crystal & case & functional & remark & result \\
\hline
Co(iPr-amd)2 adsorbed on Si-terminated CoSi2(111) precovered with 16.1 Si per nm² & 1.49 nm² cell, iPr-amd: N,N'-diisopropylacetamidinate & RPBE//rev-vdW-DF2 & the same calculation in rev-vdW-DF2 missed its lab check on clean surfaces; may be bound too weakly, as this method favours another spin & adsorption energy (negative values indicate binding) 1.29 eV \\
SiCl2* on Mo(111) & - & RPBE//rev-vdW-DF2 & the same calculation in rev-vdW-DF2 missed its lab check; some starts fell apart, so it may be short-lived & adsorption energy (negative values indicate binding) -2.62 eV; energy of formation from HCl(g), SiH4(g) and H2(g) -2.70 eV \\
HfCl4 adsorbed on GaAs(100)-(2×2), ending in As-S pairs & coverage 0.78 per nm², intact & RPBE-D3//r2SCAN+rVV10 & not checked against measurements & E_ads (negative for stable adsorption) -0.83 eV \\
TaCl5 adsorbed on Si(111), with one H on each top Si atom & coverage 0.87 per nm², intact & r2SCAN+rVV10 & not checked against measurements & E_ads (negative for stable adsorption) -0.39 eV \\
ZrCl3 adsorbed on Si-terminated ZrSi2(021) (axes c < a < b) & - & r2SCAN+rVV10//rev-vdW-DF2 & the same calculation in rev-vdW-DF2 missed its lab check & adsorption energy (negative values indicate binding) -3.46 eV; energy of formation from Zr(s), HCl(g) and H2(g) -6.49 eV \\
Hacac/Ru(0001) & Hacac: acetylacetone (enol) & RPBE//rev-vdW-DF2 & the same calculation in rev-vdW-DF2 missed its lab check & adsorption energy (negative values indicate binding) 0.16 eV; energy of formation from CH4(g), H2O(g) and H2(g) 6.28 eV \\
GaEt3 adsorbed on hydroxylated rutile SnO2(110), with 4.7 terminal OH and 4.7 bridging OH per nm² & coverage 0.78 per nm², intact & HSE06-D3//r2SCAN+rVV10 & not checked against measurements; the gap nearly closes, so it's sensitive to the cell and method; depends on the slab's thickness; at best metastable, as a reacted form is lower in r2SCAN+rVV10 & E_ads (negative for stable adsorption) -1.08 eV \\
CH4 adsorbed on the amorphous Al2O3 surface carrying 7.2 OH per square nanometre & non-dissociative adsorption, θ = 0.90 nm⁻² & ωB97M-V//r2SCAN+rVV10 & not checked against measurements; one small patch, and a learned potential made the glass; the surface is metastable, as it has a lower form & E_ads (negative for stable adsorption) -0.23 eV \\
CH3CH2CHCH2* on Rh(111) & - & r2SCAN+rVV10//rev-vdW-DF2 & the same calculation in rev-vdW-DF2 missed its lab check; the slab's lower magnetic state isn't used & adsorption energy (negative values indicate binding) -1.69 eV; E_form using CH4 gas and H2 gas as references 2.20 eV \\
AlCl3 adsorbed on the clean AlN(10-10) surface & non-dissociative adsorption, θ = 1.08 nm⁻² & rev-vdW-DF2//r2SCAN+rVV10 & not checked against measurements; counts from the monomer, though the vapour can be largely dimers; at best metastable, as a reacted form is lower in r2SCAN+rVV10 & E_ads (negative for stable adsorption) -3.97 eV \\
EtSH adsorbed on bare monoclinic WO3(001) & non-dissociative adsorption, θ = 0.92 nm⁻² & rev-vdW-DF2//r2SCAN+rVV10 & not checked against measurements & E_ads (negative for stable adsorption) -0.97 eV \\
pyridine adsorbed on bare InP(110) & non-dissociative adsorption, θ = 0.68 nm⁻² & HSE06-D3//r2SCAN+rVV10 & the same calculation in r2SCAN+rVV10 missed its lab check & E_ads (negative for stable adsorption) -1.36 eV \\
SiPh(OMe)3 adsorbed on Si0.5Ge0.5(100)-(2×1), with one H on each dimer atom & non-dissociative adsorption, θ = 0.41 nm⁻² & ωB97M-V//r2SCAN+rVV10 & not checked against measurements; one random arrangement of the alloy & E_ads (negative for stable adsorption) -0.66 eV \\
NO adsorbed on bare TiN(111), ending in Ti & coverage 1.08 per nm², intact & r2SCAN+rVV10 & this method missed its lab check; the slab's magnetism is unchecked; the slab's magnetism is probably much exaggerated & E_ads (negative for stable adsorption) -5.47 eV \\
SiMe3Cl adsorbed on 4H-SiC(0001), with one H on each top Si atom & coverage 1.02 per nm², intact & HSE06-D3//r2SCAN+rVV10 & not checked against measurements & E_ads (negative for stable adsorption) -0.41 eV \\
SF6 adsorbed on the clean NiAl(110) surface & non-dissociative adsorption, θ = 1.08 nm⁻² & rev-vdW-DF2 & the same calculation in r2SCAN+rVV10 missed its lab check; at best metastable, as a reacted form is lower in r2SCAN+rVV10 & E_ads (negative for stable adsorption) -0.18 eV \\